Simulation summary

| crystal | system | method | result |
|---|---|---|---|
| transition state for O diffusion into Ni/Si-terminated NiSi(010) | axes b < a < c, the most weakly bound atom of an adsorbed layer of 10.4 O atoms/nm² (6 per cell), with the others left on the surface, between its most stable site up to 2.15 Å deep and that 2.15 to 4.3 Å deep | rev-vdW-DF2 | maximum displacement of a substrate atom due to all O atoms in the supercell 1.26 angstrom; total strain energy of the substrate in the simulation cell, arising from all its O atoms 4.16 eV |
| atomic chlorine on Mo(100) | Cl coverage 1.3 atoms/nm², lowest-energy site | rev-vdW-DF2 | maximum host-atom displacement Δr_max 0.36 angstrom; host deformation energy 0.07 eV |
| interstitial B atom beneath the ScSi(010) surface with Sc termination | axes c < a < b, 1.7 B atoms/nm², most stable site 2.15–4.3 Å below the surface | rev-vdW-DF2 | maximum host-atom displacement Δr_max 0.17 angstrom; host deformation energy 0.33 eV |
| subsurface interstitial O under the Ru(0001) surface | the most weakly bound atom of an adsorbed layer of 15.7 O atoms/nm² (9 per cell), with the others left on the surface, most stable site 2.15 to 4.3 Å deep | rev-vdW-DF2 | maximum displacement of a substrate atom due to all O atoms in the supercell 0.33 angstrom; total strain energy of the substrate in the simulation cell, arising from all its O atoms 3.31 eV |